Simulation summary

1. low-density amorphous structure of InGaZnO4 at 5.53 grams per cubic centimetre, O atom (bonded to 1 Ga and 3 Zn at 1.89 to 2.31 Å), no defects, quench #2: HSE06 on r2SCAN geometries (remark: such values missed their lab check; a learned potential made the glass) ¹⁷O quadrupolar coupling constant C_Q 4.08 MHz